DFT results

The band of the Hf-O stretch of OH bonded to Hf (mixed with the motion of the slab's own bonds; the lower in wavenumber of 2 such; one mode per cell) at the reacting site after the step O-H* + O-Hf(OH)3* → (O)2Hf(OH)2* + H2O (earlier: HfCl4 binds at O-H and loses Cl as HCl, then H2O replaces the grafted group's Cl with OH, releasing HCl (three times)) on amorphous SiO2 with 4.1 OH per nm² (1.5 nm² cell) was studied in rev-vdW-DF2 (remark: such values missed their lab check in r2SCAN+rVV10; one small patch, and a learned potential made the glass; the product may have lower forms; less sure, as it couples to atoms that were held), where its harmonic frequency equals 595 1/cm.